At the HISS level, a (10-10)-oriented trigonal Mg₃RhAg₂ surface (No. 164) (11.8 Å slab) shows an E_vac − EF of 3.68 eV.
At the HSE level, a (100) film of SrMgAg (about 9 Å thick (on the ordered crystal's own axes), with Cd for the outermost Ag) shows an E_vac − EF of 3.03 eV.
At the GGA-PBEsol level, a (110)-oriented cubic VTc surface (No. 221) (8.5 Å slab) shows an E_vac − EF of 4.83 eV.
According to GGA-PBEsol, a (10-10)-oriented hexagonal UHg₂ surface (No. 191) (13.2 Å slab) has an E_vac − EF of 4.51 eV.
According to GGA-PBEsol, a (11-20)-oriented rhombohedral MgPt₂Zn₂Ga₂ surface (No. 166) (4.3 Å slab) has an E_vac − EF of 4.11 eV.
According to r²SCAN+D3(BJ), a sheet of Ge3S2Se4 (remark: doubtful: the result may owe much to the strain of another method's geometry) has an E_vac − EF of 5.70 eV.
According to DFT-LDA, a (11-20) slab of WMoGe₂ (around 10 Å in thickness) has an E_vac − EF of 4.49 eV.
According to r²SCAN, a (100)-oriented tetragonal Co₄Ni₅ surface (No. 139) (3.7 Å slab) has an E_vac − EF of 4.27 eV.
According to HSE, a (110)-oriented Heusler YAu₂In surface (7.3 Å slab) has an E_vac − EF of 3.87 eV.
At the HSE level, a (010)-oriented orthorhombic Sc₂Pt₄AlSi surface (No. 38) (7.1 Å slab) shows an E_vac − EF of 4.00 eV.
According to r²SCAN, a (001)-oriented cubic CaIrP surface (No. 198) (6.1 Å slab) has an E_vac − EF of 3.67 eV.
According to HSE, a (101)-oriented tetragonal U₃Si surface (No. 140) (9.7 Å slab) has an E_vac − EF of 3.55 eV.